crystal; symmetry; theory; remark; ΔE_mix vs. I4mm ZrPdAg and I4mm ZrPdLi [meV atom⁻¹]
orthorhombic Zr4Pd4LiAg3; Imm2; r²SCAN; doubtful: the cell and its end members may not have kept one structure; -10.05
orthorhombic Zr4Pd4Li3Ag; Imm2; PBEsol; doubtful: the cell and its end members may not have kept one structure; -9.841